Calculated properties

hexagonal Ni2Ge (space group P63/mmc), at 15 gigapascals by PBE => cell parameter a 3.944 Å, lattice constant c 4.948 Å, ρ 9.466 g cm⁻³, average nearest-neighbor distance ⟨dNN⟩ 2.343 Å, minimum distance from Ge to its nearest neighbors 2.277 Å, longest center-to-vertex distance in the Ge coordination polyhedron 2.592 Å [experiment: Ni2Ge (NiAs type, P63/mmc) at ambient pressure: a = 3.95, c = 5.04 Å (composition may deviate from nominal)]